Formula  Symmetry  Case  Theory  Remark  Result
atomic H adsorbed on Si-terminated tetragonal MoSi2(112) precovered with 9.7 H per nm²  -  supercell area of 1.24 nm²  RPBE//rev-vdW-DF2  the same calculation in rev-vdW-DF2 missed its lab check on clean surfaces; the surface itself rearranges  energy of formation from H2(g) 0.16 eV; change in adsorption energy relative to the clean surface (positive = weaker binding) 0.63 eV
amorphous In_5Si_1O_x  -  -  r2SCAN  a learned potential made the glass; not checked against measurements  proportion of O atoms with CN = 2 3 %; proportion of O atoms with CN = 3 58 %; proportion of O atoms with CN = 4 38 %; proportion of O atoms with CN = 5 0 %
amorphous oxide with a metal composition of In:Ga:Zn = 2:1:2  -  In atom (neighbours O at 2.08, 2.09, 2.10 and 2.10 Å; nearest metal Zn at 3.19 Å; 4.7 Å from the defect) at an O vacancy (charge +1; the missing O was bonded to 1 In, 1 Ga and 1 Zn; nearest metals Ga at 1.7 Å, Zn at 2.0 Å, In at 2.1 Å, In at 3.3 Å and Zn at 3.4 Å)  r2SCAN  not checked against measurements; a learned potential made the glass; the structure isn't a minimum in HSE06; this method's Ga and In couplings were 30 to 70% too small in two measured radicals; the isotropic part lacks core polarization; this form is never the stable one in HSE06  Fermi contact term for ¹¹⁵In 50.5 MHz; A_min(¹¹⁵In) (hyperfine principal value of smallest magnitude) 48.5 MHz; intermediate-magnitude principal value of the ¹¹⁵In hyperfine tensor 48.6 MHz; ¹¹⁵In hyperfine coupling tensor principal component (largest in magnitude) 54.5 MHz
cubic OsAl  Pm-3m, cubic  B bound to the Os vacancy, B coordinated by 7 Os and 1 Al, one Al displaced from its lattice site onto the Os sublattice  RPBE on rescaled r²SCAN geometries  not checked against measurements  binding energy of interstitial boron to the vacancy excluding ZPE (positive for attraction) 0.51 eV; B–vacancy binding energy (relative to interstitial B, positive for attraction, with r2SCAN ZPE correction) 0.60 eV
one rhenium atom on an unsupported 1H-MoS2 monolayer with two neighbouring columns of sulfur removed  -  -  RPBE on r²SCAN+rVV10 geometries  the same calculation in r2SCAN+rVV10 missed its lab check; a second code binds it more weakly  Eb at the lowest-energy site, relative to the free atom (positive = bound) 4.88 eV; saddle-point energy for passing through, measured from the free-atom limit -2.75 eV
slab model of the monoclinic HfO2 (001) surface (P21/c, free-standing, 8 cation layers)  -  bare slab, in-plane cell relaxed, areas from the unrelaxed cell  LDA on r²SCAN+rVV10 geometries  not checked against measurements  surface formation energy (mean of both faces) 1.82 J/m²; excess energy over the monoclinic bulk crystal (space group P21/c) 373.8 meV per cation; magnitude of the vacuum-level offset between the two faces 0.00 eV
the gas-phase dissociative ionization e⁻ + ZrMe2 → ZrMe⁺ + CH3 + 2 e⁻  -  -  PBE0-D3(BJ)//ωB97X-D3(BJ)  not checked against measurements; a ground state's spin is unsure  0 K thermochemical limit for the reaction 9.16 eV
HCO adsorbed on Si-terminated Mo3Si(110)  -  -  rev-vdW-DF2  this method missed its lab check  formation energy w.r.t. CH4(g) + H2O(g) + H2(g) 1.50 eV